## P-4m2 InGaP2(100) [zincblende (110)] on Pnma Sb2S3(100)
r²SCAN+rVV10 with HSE06 band edges results
valence band step from Sb2S3 to InGaP2: 0.868 eV
conduction band step from Sb2S3 to InGaP2: 0.863 eV

## V2GaC(0001) (P6_3/mmc) contact on TiO2(101) (I4_1/amd)
r²SCAN+rVV10 with HSE06 band edges results
remark: this method failed a lab check: a barrier's change between two metals on one substrate
n-SBH: 0.135 eV
p-SBH: 3.46 eV

## I41/amd HfSiO4(100) on Fd-3m Si(111)
r²SCAN+rVV10 with HSE06 band edges results
valence band step from Si to HfSiO4: -5.05 eV
conduction band step from Si to HfSiO4: 1.13 eV

## orthorhombic TaSc3N4 (space group Cmmm, no. 65)
r²SCAN results
minimum coincidence cell area A_min on AlN(0001) for misfit up to 2%: 17 Å²
misfit strain for the best simple lattice match to AlN(0001): 1.3 %

## Nb3B4(001) (Immm) on SnSe(100) (Pnma)
r²SCAN+rVV10 results
remark: this method failed a lab check: work of separation
work of separation: 2.05 J m⁻²

## 2D heterostructure HfS3/phosphorene
r²SCAN+rVV10 with HSE06 band edges results
remark: this method failed a lab check: barrier for holes
valence band step from HfS3 to phosphorene: 1.19 eV

## junction between Zn0.1875Cd0.8125S0.0625Se0.9375 and AlAs1−xSbx (x = 0.5) grown on InP(110)
HSE06 + SOC results
remark: this method failed a lab check: barrier for electrons
conduction band step from Zn0.1875Cd0.8125S0.0625Se0.9375 to AlAs0.5Sb0.5: 0.959 eV

## Re(0001) (P6_3/mmc) on GeO2(10-10) (P3_121), fit 2
r²SCAN+rVV10 results
shortest film–substrate distance: 2.13 Å

## I4/mcm CuAl2(101) on P42/mnm MgF2(100)
r²SCAN+rVV10 results
remark: this method failed a lab check: work of separation
work of separation: 0.433 J m⁻²

## Co2Si(101) (Pnma) contact on Mg2NF(101) (I4_1/amd)
r²SCAN+rVV10 with HSE06 band edges results
remark: this method failed a lab check: a barrier's change between two metals on one substrate
n-SBH: 1.87 eV
p-SBH: 1.80 eV

## cubic FeNi3Se4 (space group P-43m, no. 215)
r²SCAN results
atomic volume: 19 Å3/atom

## Co2B(110) (I4/mcm) on La2BiO2(101) (I4/mmm)
r²SCAN+rVV10 results
work of separation: 2.42 J m⁻²
shortest film–substrate distance: 2.06 Å
work function difference (Co2B minus La2BiO2): 1.39 eV

## Cr2AlC(0001) (P6_3/mmc) on LaRu2(111) (Fd-3m)
r²SCAN+rVV10 results
work of separation: 2.94 J m⁻²
shortest film–substrate distance: 2.48 Å
work function difference (Cr2AlC minus LaRu2): 2.03 eV

## I41/amd NbBO4(100) on I-42d CuGaSe2(101)
r²SCAN+rVV10 with HSE06 band edges results
valence band step from CuGaSe2 to NbBO4: -3.27 eV
conduction band step from CuGaSe2 to NbBO4: -0.333 eV

## Fe2B(001) (I4/mcm) on CaMoO4(001) (I4_1/a)
r²SCAN+rVV10 results
shortest film–substrate distance: 1.88 Å
interfacial dipole: 0.632 eV

## BaNbO3(111) (Pm-3m) on Tl2BeF4(100) (Pnma)
r²SCAN+rVV10 results
remark: this method failed a lab check: work of separation
work of separation: 1.66 J m⁻²

## Na(100) (Im-3m) on YAg(100) (Pm-3m), fit 4
r²SCAN+rVV10 results
work of separation: 1.22 J m⁻²
shortest film–substrate distance: 2.97 Å
work function difference (Na minus YAg): -1.37 eV

## CoSi(100) (P2_13) on ZnCl2(010) (Pna2_1)
r²SCAN+rVV10 results
shortest film–substrate distance: 2.28 Å
interfacial dipole: -1.07 eV

## CaSe(100) (Fm-3m) on Ba5Ta4O15(0001) (P-3m1)
r²SCAN+rVV10 results
work of separation: 0.471 J m⁻²
shortest film–substrate distance: 2.27 Å
interfacial dipole: 1.71 eV

## Rh(111) (Fm-3m) on MoS2(0001) (P6_3/mmc)
r²SCAN+rVV10 results
remark: this method failed a lab check: work of separation
work of separation: 1.61 J m⁻²

## Si(110) contacted by Y3Si5
r²SCAN with HSE06 band edges results
n-SBH: 0.417 eV
p-SBH: 0.702 eV

## Cu2GeTe3(010) (Imm2) on GeO2(100) (P4_2/mnm)
r²SCAN+rVV10 results
shortest film–substrate distance: 2.17 Å
interfacial dipole: -1.01 eV

## Fm-3m NaH(100) on Pna21 MgGeN2(100)
r²SCAN+rVV10 with HSE06 band edges results
valence band step from MgGeN2 to NaH: -1.08 eV
conduction band step from MgGeN2 to NaH: -0.349 eV

## AgMg(110)/Ta2C(0001) (anti-CdI2 type) interface
r²SCAN+rVV10 results
work of separation: 3.32 J m⁻²
work of adhesion (capped at twice the metal surface energy): 2.18 J m⁻²
contact angle θ: 0 °
equilibrium interface separation d_eq: 2.43 Å

## SnSe2(0001) (P-3m1) on SnO2(100) (P4_2/mnm)
r²SCAN+rVV10 results
work of separation: 0.310 J m⁻²
shortest film–substrate distance: 3.05 Å
interfacial dipole: -0.467 eV

## Ti3C2Cl2 contact to 1L SnS
r²SCAN+rVV10 with HSE06 band edges results
remark: this method failed a lab check: a barrier's change between two contacts, against spectra
n-SBH: 1.57 eV
p-SBH: 0.572 eV

## TiB(001) (Pnma) on WC(10-10) (P-6m2)
r²SCAN+rVV10 results
work of separation: 4.87 J m⁻²
shortest film–substrate distance: 1.59 Å
work function difference (TiB minus WC): -1.89 eV

## Ag(111)/PbWO4(001) (scheelite type) interface
r²SCAN+rVV10 results
equilibrium interface separation d_eq: 2.48 Å

## Mg2ZnO3 (space group P-3m1)
G0W0 from r²SCAN (with r²SCAN's spin-orbit coupling added) results
calculated spin-orbit-corrected G0W0 minimum direct gap: 6.05 eV
calculated G₀W₀+SOC gap difference E_g(direct) − E_g(fundamental): 0.12 eV

## C2/m Nb6C5(021) on I-42d AgGaSe2(101)
r²SCAN+rVV10 results
remark: this method failed a lab check: work of separation
work of separation: 1.76 J m⁻²

## amorphous Ti0.7Nb0.3O2.15 on 4H-SiC
r²SCAN with hybrid band edges results
remark: a learned potential made the glass
valence band step from Ti0.7Nb0.3O2.15 to 4H-SiC: 2.26 eV

## Pt5Se4(001) (P2_1/c) on CaH2(100) (Pnma)
r²SCAN+rVV10 results
shortest film–substrate distance: 1.61 Å
interfacial dipole: 1.43 eV